Calculated properties

According to DFT (PBE), Pt3Se2Te4 [Cm] has a shortest interatomic contact of 2.593 Å.
At the DFT (PBEsol) level, TiGeSi [C2/c] shows a shortest interatomic contact of 2.554 Å.
According to r2SCAN meta-GGA, TaNbC2 [C2/m] has a shortest interatomic contact of 2.223 Å.
According to DFT (PBEsol), In2GaAl2As5 [Cm] has a shortest interatomic contact of 2.443 Å.
According to DFT (PBEsol), W3Mo4 [C2/m] has a shortest interatomic contact of 2.712 Å.
At the DFT (PBE) level, Ni3Ga2Sn2 [C2/m] shows a shortest interatomic contact of 2.447 Å.
According to DFT (PBEsol), B19′ NiTi has a shortest interatomic contact of 2.497 Å.
According to DFT-LDA, beta-Ga2O3 [C2/m] has a shortest interatomic contact of 1.824 Å.
According to DFT (PBE), HfTiO4 [P21/c] has a shortest interatomic contact of 1.957 Å.
According to DFT (PBEsol), HfWN2O2 [Pc] has a shortest interatomic contact of 1.935 Å.
According to DFT (PBE), BaSeS [Cc] has a shortest interatomic contact of 2.292 Å.
At the DFT (PBEsol) level, In2Ga3As4Sb [Cm] shows a shortest interatomic contact of 2.453 Å.
According to DFT (PBE), NbMo5 [P2/m] has a shortest interatomic contact of 2.699 Å.
At the DFT (PBE) level, YSc5N6 [C2/m] shows a shortest interatomic contact of 2.228 Å.
According to DFT-LDA, SiGeN2O [P21] has a shortest interatomic contact of 1.620 Å.
At the DFT (PBE) level, Au2Ni3Sn2 [C2/m] shows a shortest interatomic contact of 2.581 Å.